DFT results

- LuCoNi3P2 in Pmn21: r2SCAN formation energy -0.81 eV per atom
- AgSCN in P63mc: r2SCAN density 3.03 g/cm³, energy above competing phases 294 meV/atom, cohesive energy 4.32 eV/atom [observed: AgSCN (C2/c): density = 4 g/cm³]
- Bi2ScO4Br in P4/mmm, no. 123: r2SCAN formation energy -2.07 eV per atom
- AgTe3 in Im-3m: optB86b-vdW net magnetic moment 0.00 μB per atom
- Tl2HgSnS4 in I-42m, no. 121: r2SCAN, averaged at 300 K mean hole mass 0.74 mₑ
- Lu2Y3In3 in P63/mcm: r2SCAN root-mean-square Fermi velocity 1.75 10⁵ m/s
- 3R-LaCuO2: HSE06 calculated band gap 3.91 eV
- VCuBe4 in P-3m1, no. 164: r2SCAN net magnetic moment 0.11 μB per atom
- Cu2ZnGa in Pnma: PBEsol, quasi-harmonic to first order mean linear thermal expansion at 300 K by PBEsol 19.5 10⁻⁶/K, mean Grüneisen parameter at 300 K by PBEsol 2.36, thermal pressure coefficient at 300 K by PBEsol 7.41 MPa/K
- SrPdP in P-6m2, no. 187: r2SCAN spin polarisation of the current, negative for the minority spin 0.0 %, lowest plasma frequency of any direction 0.58 eV, highest plasma frequency of any direction 5.92 eV, resistivity times mean free path 17.0 10⁻¹⁶ Ω m², resistivity times mean free path, along the best axis 11.4 10⁻¹⁶ Ω m², resistivity times mean free path, along the worst axis 938.4 10⁻¹⁶ Ω m²
- MoGeSi in P4/nmm: r2SCAN+rVV10 density 7.71 g/cm³, cohesive energy 5.27 eV/atom, states at Fermi level 0.076 per eV per atom
- HfPdGe in F-43m, no. 216: HSE06 calculated band gap 0.80 eV